Simulation summary

crystal, system, method, remark, result
amorphous InGaZnO4 (cooled at 3 K/ps), "Zn atom (bonded to 5 O; to 4 O without the defect; 3.97 Å from the defect) at an O vacancy holding one H (charge +1; as H on metal; the missing O was bonded to 1 In, 1 Ga and 2 Zn; nearest metals Zn at 1.7 Å, Zn at 1.8 Å, Ga at 2.1 Å, In at 3.0 Å and Zn at 3.2 Å)", HSE06 on r²SCAN geometries, such values missed their lab check; a learned potential made the glass; includes a lasting rearrangement of the glass, quadrupole coupling C_Q of ⁶⁷Zn -24.4 MHz
amorphous In-Ga-Zn oxide (In:Ga:Zn = 4:2:3), "Zn atom (bonded to 4 O at 1.89 to 2.05 Å), defect-free, quenched sample 3", HSE06 on r²SCAN geometries, such values missed their lab check; a learned potential made the glass, quadrupole coupling C_Q of ⁶⁷Zn -20.0 MHz
"amorphous multicomponent oxide with In, Ga and Zn cations in a mole ratio of 1:1:4", "Zn atom (bonded to 4 O; 3.62 Å from the defect) at an O vacancy holding two H (charge 0; as two H on metals; the missing O was bonded to 1 Ga and 2 Zn; nearest metals Zn at 1.8 Å, Zn at 1.9 Å, Ga at 2.4 Å, Zn at 3.3 Å and Ga at 3.3 Å)", HSE06 on r²SCAN geometries, "such values missed their lab check; a learned potential made the glass; the sign means little, as η is near 1", quadrupole coupling C_Q of ⁶⁷Zn -13.9 MHz
"amorphous multicomponent oxide with In, Ga and Zn cations in a mole ratio of 5:1:6", "Zn atom (bonded to 3 O; to 5 O without the defect; 3.32 Å from the defect) at interstitial H (charge -1; as a hydroxyl; nearest metals Zn at 2.3 Å, Zn at 2.3 Å, Zn at 2.5 Å, In at 2.6 Å and Ga at 2.7 Å)", DFT (r2SCAN), "such values missed their lab check; a learned potential made the glass; it may ionize in a larger cell; metals trap two of the electrons, and in HSE06 such forms are almost never as stable as charge +1; includes a lasting rearrangement of the glass", quadrupole coupling C_Q of ⁶⁷Zn 32.0 MHz; field-gradient asymmetry η 0.55
amorphous InZnO_x (In/Zn = 1/3), "Zn atom (bonded to 5 O; 1.84 Å from the defect) at an O vacancy (charge 0; the missing O was bonded to 1 In and 3 Zn; nearest metals In at 1.7 Å, Zn at 1.8 Å, Zn at 1.9 Å, Zn at 2.3 Å and Zn at 3.4 Å)", HSE06 on r²SCAN geometries, such values missed their lab check; a learned potential made the glass, quadrupole coupling C_Q of ⁶⁷Zn 10.2 MHz
"amorphous multicomponent oxide with In, Ga and Zn cations in a mole ratio of 5:1:3", "Zn atom (bonded to 4 O at 1.93 to 2.04 Å) (the higher in coupling of 2 such), undefected host, quenched structure no. 3", r²SCAN with semicore states, such values missed their lab check; a learned potential made the glass, quadrupole coupling C_Q of ⁶⁷Zn 21.3 MHz
"amorphous multicomponent oxide with In, Ga and Zn cations in a mole ratio of 1:3:6", "Zn atom (bonded to 3 O and 1 H; to 4 O without the defect; 1.65 Å from the defect) at interstitial H (charge -1; as H on metal; nearest metals Zn at 1.6 Å, Zn at 1.6 Å, In at 2.7 Å, Zn at 3.1 Å and Zn at 3.2 Å)", HSE06 on r²SCAN geometries, such values missed their lab check; a learned potential made the glass; usually not the lowest form at this charge; includes a lasting rearrangement of the glass, quadrupole coupling C_Q of ⁶⁷Zn -13.2 MHz
amorphous In-Ga-Zn oxide (In:Ga:Zn = 1:1:2), "Zn atom (bonded to 4 O at 1.88 to 2.07 Å), defect-free, quenched sample 3", HSE06 on r²SCAN geometries, such values missed their lab check; a learned potential made the glass, quadrupole coupling C_Q of ⁶⁷Zn -27.4 MHz
"amorphous multicomponent oxide with In, Ga and Zn cations in a mole ratio of 2:1:1", "Zn atom (bonded to 4 O at 1.89 to 2.04 Å) (the higher in coupling of 2 such), undefected host, quenched structure no. 7", DFT (r2SCAN), "such values missed their lab check; a learned potential made the glass; the sign means little, as η is near 1", quadrupole coupling C_Q of ⁶⁷Zn -15.3 MHz; field-gradient asymmetry η 0.96
amorphous InZnO_x (In/Zn = 1/2), "Zn atom (bonded to 5 O at 2.00 to 2.30 Å), undefected host, quenched structure no. 2", r²SCAN with semicore states, such values missed their lab check; a learned potential made the glass, quadrupole coupling C_Q of ⁶⁷Zn 17.3 MHz
amorphous GaZnO_x (Ga/Zn = 1/5), "Zn atom (bonded to 4 O; 3.44 Å from the defect) at an O vacancy (charge 0; the missing O was bonded to 4 Zn; nearest metals Zn at 1.5 Å, Zn at 1.7 Å, Zn at 2.0 Å, Zn at 2.1 Å and Zn at 2.8 Å)", LAK on r²SCAN geometries, such values missed their lab check; a learned potential made the glass, quadrupole coupling C_Q of ⁶⁷Zn 18.9 MHz
amorphous InZnO_x (In/Zn = 1/5), "Zn atom (bonded to 4 O; 3.47 Å from the defect) at interstitial H (charge +1; as a hydroxyl; nearest metals Zn at 2.4 Å, Zn at 2.4 Å, Zn at 2.4 Å, Zn at 2.5 Å and Zn at 2.5 Å)", LAK on r²SCAN geometries, such values missed their lab check; a learned potential made the glass, quadrupole coupling C_Q of ⁶⁷Zn -17.3 MHz